First-principles data

* GeSi<sub>7</sub> (space group P-4m2, #115), -1.5% axial strain in the [001] direction: GFN1-xTB (tight binding) volume 22.1 Å³ per atom